Computed values

## IrTiO₄ (#65), neutral missing oxygen atom (next to 1 Ir and 2 Ti), 24-atom cell, chemical potentials of the pure elements
DFT (LDA) results
remark: doubtful: it includes the strain energy of another functional's geometry
formation energy: 4.6 eV

## YCI, neutral yttrium-on-iodine antisite in a sheet, 24-atom cell, chemical potentials of the pure elements
DFT-PBE results
remark: doubtful: it includes the strain energy of another functional's geometry
formation energy: 4.3 eV